First-principles data

## C migration along the NH–Si⁴⁺–O path (NH replacing O) at the Si(001)/SiO2 interface under -3.0% strain (model A, around site 4, Si–O–Si angles of 126° and 162°)
PET-MAD (a learned potential) results
reaction energy of the hop: 0.995 eV
Em: 3.50 eV

## C(on Si³⁺ site)–C(on O site)–C(on Si⁴⁺ site) pathway for carbon migration across the 159° Si–O–Si bridge at site 40 of the SiO2/Si(111) interface (model A)
PET-MAD (a learned potential) results
reaction energy of the hop: 0.000 eV
Em: 3.80 eV

## Ge making the Si(0)-Si(+3)-O diffusion jump at the (001)-oriented Si/SiO2 boundary subjected to +0.6% strain (structural model A, entry no. 1: 2.39 Å Si-Si bond, 118° Si-O-Si angle)
PET-MAD (a learned potential) results
reaction energy of the hop: 0.865 eV
Em: 0.865 eV

## P diffusion jump across site 19 along the 143° Si3+–O–Si4+ linkage in model A of the (110) Si/SiO2 interface at a strain of +3.5%
HSE06 results
reaction energy of the hop: 0.0906 eV
Em: 0.127 eV

## O hopping along Ge(for Si⁰)-Si²⁺-O at a Si(001)/SiO2 interface, model B (entry 30: Si-Si 2.37 Å, Si-O-Si 143°)
PET-MAD (a learned potential) results
reaction energy of the hop: 4.84 eV
Em: 5.04 eV

## H hopping along Si³⁺-Si³⁺-S(for O) at a Si(110)/SiO2 interface, model H (entry 10: Si-Si 2.32 Å, Si-O-Si 122°) at +3.0% strain
PET-MAD (a learned potential) results
reaction energy of the hop: 0.0199 eV
Em: 1.60 eV

## O hopping along O-Si⁴⁺-O in amorphous SiO2, model A (around 123: Si-O-Si 155° and 147°)
HSE06 results
reaction energy of the hop: 0.018 eV
Em: 1.91 eV

## copper defect of charge +1 moving along an O-Si⁴⁺-O linkage in amorphous SiO2 (structure B, around site 70, Si-O-Si bridging angles 132° and 141°)
r2SCAN (VASP, on a learned potential's structure) results
reaction energy of the hop: -3.20 eV
Em: 0.0878 eV